First-principles data

Formula; System; Theory; Remark; Nuclear quadrupole coupling constant C_Q of ¹⁷O [MHz]
amorphous mixed oxide of indium, gallium and zinc in the atomic proportions 4:1:1; "O atom (bonded to 2 In and 1 Zn; 2.50 Å from the defect) at interstitial H (charge +1; as a hydroxyl; nearest metals Zn at 2.3 Å, Ga at 2.5 Å, In at 2.6 Å, In at 3.4 Å and In at 3.4 Å)"; LAK on r2SCAN geometries; "such values missed their lab check; a learned potential made the glass; includes a lasting rearrangement of the glass"; 3.71
amorphous mixed oxide of indium, gallium and zinc in the atomic proportions 3:1:1; "O atom (bonded to 2 In and 1 Zn; to 3 In and 1 Zn without the defect; 3.45 Å from the defect) at interstitial H (charge -1; as a hydroxyl; nearest metals In at 2.6 Å, Zn at 2.8 Å, In at 2.8 Å, In at 2.9 Å and In at 3.0 Å)"; HSE06 on r2SCAN geometries; "such values missed their lab check; a learned potential made the glass; it may ionize in a larger cell; metals trap two of the electrons, and in HSE06 such forms are almost never as stable as charge +1; includes a lasting rearrangement of the glass"; 2.17
amorphous indium-gallium oxide (2:1 In:Ga); "O atom (bonded to 3 In and 1 Ga; 3.18 Å from the defect) at an O vacancy (charge +2; the missing O was bonded to 4 In; nearest metals In at 2.2 Å, In at 2.4 Å, In at 2.6 Å, In at 2.7 Å and In at 3.5 Å)"; HSE06 on r2SCAN geometries; "such values missed their lab check; a learned potential made the glass"; -2.59
amorphous In-Ga oxide (In:Ga = 1:2); "O atom (bonded to 3 Ga; 3.24 Å from the defect) at an O vacancy with one H 2.3 Å away (charge -1; as H on metal; the missing O was bonded to 1 In and 3 Ga; the metals nearest to the vacant site are Ga at 1.6 Å, Ga at 1.7 Å, Ga at 2.3 Å, In at 2.7 Å and Ga at 3.3 Å)"; HSE06 on r2SCAN geometries; "such values missed their lab check; a learned potential made the glass; metals trap two of the electrons, and in HSE06 such forms are almost never as stable as charge +1"; 7.09